* Hf5RuRh4 (P4/mmm): DFT (r2SCAN) (remark: metallic, and in good metals electrons carry most of the heat) B/G ratio 5.23, longitudinal wave velocity 4.23 km s⁻¹, transverse acoustic velocity 1.65 km s⁻¹, Debye velocity 1.87 km s⁻¹, θD 216 K, minimum lattice contribution to the thermal conductivity 0.63 W m⁻¹ K⁻¹
* BaScSe2F (P4/mmm, tetragonal): DFT (r2SCAN) B/G ratio 1.58, longitudinal wave velocity 4.95 km s⁻¹, transverse acoustic velocity 2.90 km s⁻¹, Debye velocity 3.21 km s⁻¹, θD 332 K, minimum lattice contribution to the thermal conductivity 0.72 W m⁻¹ K⁻¹
* BiScO3 (R3c): DFT (r2SCAN) B/G ratio 1.99, longitudinal wave velocity 4.40 km s⁻¹, transverse acoustic velocity 2.42 km s⁻¹, Debye velocity 2.70 km s⁻¹, θD 335 K, minimum lattice contribution to the thermal conductivity 0.89 W m⁻¹ K⁻¹
* Au4InP10 (R3m, rhombohedral): DFT (r2SCAN) (remark: metallic, and in good metals electrons carry most of the heat) B/G ratio 2.13, longitudinal wave velocity 4.66 km s⁻¹, transverse acoustic velocity 2.50 km s⁻¹, Debye velocity 2.80 km s⁻¹, θD 310 K, minimum lattice contribution to the thermal conductivity 0.75 W m⁻¹ K⁻¹
* PtN2Se2 (C2/m, monoclinic): r2SCAN+rVV10 B/G ratio 1.65, longitudinal wave velocity 2.62 km s⁻¹, transverse acoustic velocity 1.51 km s⁻¹, Debye velocity 1.68 km s⁻¹, θD 179 K, minimum lattice contribution to the thermal conductivity 0.40 W m⁻¹ K⁻¹
* HfNiGa2 (I4mm, tetragonal): DFT (r2SCAN) (remark: metallic, and in good metals electrons carry most of the heat) B/G ratio 1.80, longitudinal wave velocity 4.99 km s⁻¹, transverse acoustic velocity 2.82 km s⁻¹, Debye velocity 3.13 km s⁻¹, θD 379 K, minimum lattice contribution to the thermal conductivity 0.97 W m⁻¹ K⁻¹
* LuCr2Si2 (I4/mmm, tetragonal): DFT (r2SCAN) (remark: metallic, and in good metals electrons carry most of the heat) B/G ratio 1.54, longitudinal wave velocity 5.33 km s⁻¹, transverse acoustic velocity 3.15 km s⁻¹, Debye velocity 3.49 km s⁻¹, θD 410 K, minimum lattice contribution to the thermal conductivity 1.0 W m⁻¹ K⁻¹
* Ti3C2S (P63/mmc): DFT (r2SCAN) (remark: metallic, and in good metals electrons carry most of the heat) B/G ratio 1.34, longitudinal wave velocity 9.37 km s⁻¹, transverse acoustic velocity 5.74 km s⁻¹, Debye velocity 6.33 km s⁻¹, θD 831 K, minimum lattice contribution to the thermal conductivity 2.3 W m⁻¹ K⁻¹
* LaSc2Zn9 (R-3m, rhombohedral): DFT (r2SCAN) (remark: metallic, and in good metals electrons carry most of the heat) B/G ratio 1.79, longitudinal wave velocity 4.78 km s⁻¹, transverse acoustic velocity 2.70 km s⁻¹, Debye velocity 3.00 km s⁻¹, θD 347 K, minimum lattice contribution to the thermal conductivity 0.85 W m⁻¹ K⁻¹
* Zr2MoO6 (P-1, triclinic): r2SCAN+U B/G ratio 2.14, longitudinal wave velocity 7.83 km s⁻¹, transverse acoustic velocity 4.20 km s⁻¹, Debye velocity 4.69 km s⁻¹, θD 622 K, minimum lattice contribution to the thermal conductivity 1.8 W m⁻¹ K⁻¹
* GaSe (C2/m, monoclinic): r2SCAN+rVV10 B/G ratio 1.62, longitudinal wave velocity 2.99 km s⁻¹, transverse acoustic velocity 1.74 km s⁻¹, Debye velocity 1.93 km s⁻¹, θD 197 K, minimum lattice contribution to the thermal conductivity 0.42 W m⁻¹ K⁻¹; vs experiment: GaSe (hexagonal, P63/mmc): Debye temperature 190 K (at 0 K)
* wurtzite BAs (P63mc): DFT (r2SCAN) B/G ratio 1.01, longitudinal wave velocity 7.92 km s⁻¹, transverse acoustic velocity 5.17 km s⁻¹, Debye velocity 5.66 km s⁻¹, θD 705 K, minimum lattice contribution to the thermal conductivity 1.8 W m⁻¹ K⁻¹; vs experiment: BAs (zincblende, F-43m): Debye temperature 800 K
* BaAgNiF6 (C2, monoclinic): r2SCAN+U B/G ratio 4.96, longitudinal wave velocity 4.00 km s⁻¹, transverse acoustic velocity 1.59 km s⁻¹, Debye velocity 1.80 km s⁻¹, θD 210 K, minimum lattice contribution to the thermal conductivity 0.61 W m⁻¹ K⁻¹
* La6Ge3S14 (P3, trigonal): DFT (r2SCAN) B/G ratio 2.06, longitudinal wave velocity 4.83 km s⁻¹, transverse acoustic velocity 2.62 km s⁻¹, Debye velocity 2.93 km s⁻¹, θD 302 K, minimum lattice contribution to the thermal conductivity 0.67 W m⁻¹ K⁻¹
* AgMgZnF6 (C2/c, monoclinic): DFT (r2SCAN) B/G ratio 2.73, longitudinal wave velocity 4.90 km s⁻¹, transverse acoustic velocity 2.43 km s⁻¹, Debye velocity 2.73 km s⁻¹, θD 350 K, minimum lattice contribution to the thermal conductivity 1.0 W m⁻¹ K⁻¹
* CaAu2Zn2In (P-3m1, trigonal): DFT (r2SCAN) (remark: metallic, and in good metals electrons carry most of the heat) B/G ratio 2.38, longitudinal wave velocity 3.40 km s⁻¹, transverse acoustic velocity 1.77 km s⁻¹, Debye velocity 1.98 km s⁻¹, θD 217 K, minimum lattice contribution to the thermal conductivity 0.52 W m⁻¹ K⁻¹
* MgZr5Co6 (Immm, orthorhombic): DFT (r2SCAN) (remark: metallic, and in good metals electrons carry most of the heat) B/G ratio 1.76, longitudinal wave velocity 5.62 km s⁻¹, transverse acoustic velocity 3.19 km s⁻¹, Debye velocity 3.55 km s⁻¹, θD 419 K, minimum lattice contribution to the thermal conductivity 1.0 W m⁻¹ K⁻¹
* Bi2TeO6 (P21/c): DFT (r2SCAN) B/G ratio 1.43, longitudinal wave velocity 2.86 km s⁻¹, transverse acoustic velocity 1.72 km s⁻¹, Debye velocity 1.90 km s⁻¹, θD 224 K, minimum lattice contribution to the thermal conductivity 0.55 W m⁻¹ K⁻¹
* InMoF6 (Fm-3m, cubic): r2SCAN+U B/G ratio 2.73, longitudinal wave velocity 6.22 km s⁻¹, transverse acoustic velocity 3.09 km s⁻¹, Debye velocity 3.46 km s⁻¹, θD 397 K, minimum lattice contribution to the thermal conductivity 1.0 W m⁻¹ K⁻¹
* CoVSe4 (Cm): r2SCAN+rVV10 (remark: metallic, and in good metals electrons carry most of the heat) B/G ratio 1.90, longitudinal wave velocity 3.61 km s⁻¹, transverse acoustic velocity 2.01 km s⁻¹, Debye velocity 2.24 km s⁻¹, θD 248 K, minimum lattice contribution to the thermal conductivity 0.59 W m⁻¹ K⁻¹
* V(BF4)2 (C2/c, monoclinic): r2SCAN+U B/G ratio 1.52, longitudinal wave velocity 3.35 km s⁻¹, transverse acoustic velocity 1.98 km s⁻¹, Debye velocity 2.19 km s⁻¹, θD 271 K, minimum lattice contribution to the thermal conductivity 0.70 W m⁻¹ K⁻¹
* ZrSn3 (Cmcm, orthorhombic): DFT (r2SCAN) (remark: metallic, and in good metals electrons carry most of the heat) B/G ratio 1.88, longitudinal wave velocity 4.21 km s⁻¹, transverse acoustic velocity 2.35 km s⁻¹, Debye velocity 2.62 km s⁻¹, θD 269 K, minimum lattice contribution to the thermal conductivity 0.59 W m⁻¹ K⁻¹
* BaSr2In9 (R-3m, rhombohedral): DFT (r2SCAN) (remark: metallic, and in good metals electrons carry most of the heat) B/G ratio 5.34, longitudinal wave velocity 2.77 km s⁻¹, transverse acoustic velocity 1.07 km s⁻¹, Debye velocity 1.21 km s⁻¹, θD 117 K, minimum lattice contribution to the thermal conductivity 0.29 W m⁻¹ K⁻¹
* CaRuPF (P4/nmm, tetragonal): DFT (r2SCAN) (remark: metallic, and in good metals electrons carry most of the heat) B/G ratio 2.00, longitudinal wave velocity 5.72 km s⁻¹, transverse acoustic velocity 3.13 km s⁻¹, Debye velocity 3.49 km s⁻¹, θD 414 K, minimum lattice contribution to the thermal conductivity 1.1 W m⁻¹ K⁻¹
* AgGaSnSe4 (I-4, tetragonal): r2SCAN+rVV10 B/G ratio 2.03, longitudinal wave velocity 3.22 km s⁻¹, transverse acoustic velocity 1.75 km s⁻¹, Debye velocity 1.96 km s⁻¹, θD 195 K, minimum lattice contribution to the thermal conductivity 0.42 W m⁻¹ K⁻¹
* Ta3MnFe8 (R3m, rhombohedral): DFT (r2SCAN) (remark: metallic, and in good metals electrons carry most of the heat) B/G ratio 1.68, longitudinal wave velocity 5.55 km s⁻¹, transverse acoustic velocity 3.20 km s⁻¹, Debye velocity 3.55 km s⁻¹, θD 448 K, minimum lattice contribution to the thermal conductivity 1.2 W m⁻¹ K⁻¹
* ZnSe (R3m, rhombohedral): DFT (r2SCAN) B/G ratio 2.19, longitudinal wave velocity 4.45 km s⁻¹, transverse acoustic velocity 2.37 km s⁻¹, Debye velocity 2.65 km s⁻¹, θD 278 K, minimum lattice contribution to the thermal conductivity 0.64 W m⁻¹ K⁻¹; vs experiment: ZnSe (F-43m): longitudinal speed of sound 4.27 km/s (298 K), transverse speed of sound 2.46 km/s; ZnSe (cubic, F-43m): Debye temperature 273 K (300 K)
* Y2ScNi2 (C2/m): DFT (r2SCAN) (remark: metallic, and in good metals electrons carry most of the heat) B/G ratio 2.72, longitudinal wave velocity 4.44 km s⁻¹, transverse acoustic velocity 2.20 km s⁻¹, Debye velocity 2.47 km s⁻¹, θD 266 K, minimum lattice contribution to the thermal conductivity 0.64 W m⁻¹ K⁻¹
* Ca6AgIn2 (P4_2/mnm, tetragonal): DFT (r2SCAN) (remark: metallic, and in good metals electrons carry most of the heat) B/G ratio 1.45, longitudinal wave velocity 4.12 km s⁻¹, transverse acoustic velocity 2.47 km s⁻¹, Debye velocity 2.73 km s⁻¹, θD 258 K, minimum lattice contribution to the thermal conductivity 0.51 W m⁻¹ K⁻¹
* YMnAl2 (Cmcm, orthorhombic): DFT (r2SCAN) (remark: metallic, and in good metals electrons carry most of the heat) B/G ratio 1.36, longitudinal wave velocity 6.06 km s⁻¹, transverse acoustic velocity 3.69 km s⁻¹, Debye velocity 4.08 km s⁻¹, θD 452 K, minimum lattice contribution to the thermal conductivity 1.0 W m⁻¹ K⁻¹
* AgMo(SO4)2 (C2/m, monoclinic): r2SCAN+U B/G ratio 2.06, longitudinal wave velocity 4.20 km s⁻¹, transverse acoustic velocity 2.28 km s⁻¹, Debye velocity 2.54 km s⁻¹, θD 318 K, minimum lattice contribution to the thermal conductivity 0.86 W m⁻¹ K⁻¹
* Ti10CoSnSb4 (I422, tetragonal): DFT (r2SCAN) (remark: metallic, and in good metals electrons carry most of the heat) B/G ratio 1.86, longitudinal wave velocity 5.71 km s⁻¹, transverse acoustic velocity 3.20 km s⁻¹, Debye velocity 3.56 km s⁻¹, θD 405 K, minimum lattice contribution to the thermal conductivity 0.99 W m⁻¹ K⁻¹